DFT results

When tetragonal Ta₂Pd₃Ru₃Si₄ (I4/mmm) is calculated with PBEsol, the density of states within about 0.4 eV of the Fermi level is 0.646 states/eV per atom, the shear modulus (Hill average) is 61.34 GPa, the Young's modulus (Hill average) is 169.3 GPa, the highest zone-centre vibration of the computed cell is 336.6 cm⁻¹, the energy of mixing from TaRu3Si2 and TaPd3Si2 in the P4/mmm structure is 42.19 meV/atom and the Poisson's ratio (Hill average) is 0.380.

We ran PBEsol on LaRh2Si2N (I4/mmm) (+4.5% biaxial strain in the (100) plane, other dimensions held) and found that its density of states within about 0.2 eV of the Fermi level is 0.426 states/eV per atom, its energy relative to the unstrained cell is 74.04 meV/atom and its mean in-plane stress, positive in tension is 15.20 GPa.